Computed values

SrLa2TiO6 (strontium lanthanum titanium oxide) in R32, no. 155 by r²SCAN0 → calculated minimum direct band gap 4.594 eV
GeTi2O6 in C2, no. 5 by MACE-MPA-0 (machine-learned potential) → GH 17.03 GPa, polycrystalline Young's modulus (Hill) 39.51 GPa, Voigt-Reuss-Hill Poisson ratio ν_VRH 0.160, speed of sound (longitudinal, polycrystalline) 3.960 km s⁻¹, transverse wave speed cT in a polycrystalline solid 2.520 km s⁻¹, Debye characteristic temperature from elastic data 313.7 K